orthorhombic K2NaInP2 (No. 72) by r²SCAN+rVV10 shifted to the HSE06 gap → real part of the refractive index for E ∥ a at 589 nm 2.89, refractive index n along [010] at λ = 589 nm 2.91, refractive index along the c axis at 589 nm 3.12
C12H12O7 (P-1) by r²SCAN+rVV10 shifted to the HSE06 gap → index of refraction at 589 nm for light polarized 37° from the c-axis 1.51, n(589 nm) at 33° from the b axis 1.85, n(589 nm) at 46° from the a axis 1.96
monoclinic Al2O3 (No. 11) by r²SCAN shifted to the HSE06 gap → index of refraction at 589 nm for light polarized 36° from the c-axis 1.64, n(589 nm) at 48° from the a axis 1.66, refractive index n along [010] at λ = 589 nm 1.67; vs measured: Al2O3 (phase not stated): refractive index = 1.68 (single crystal, at 4300 nm, in the basal plane)
monoclinic SbF5 (No. 15) by r²SCAN+rVV10 shifted to the HSE06 gap → refractive index along the c axis at 589 nm 1.48, refractive index n along [010] at λ = 589 nm 1.50, refractive index along a* (λ = 589 nm) 1.51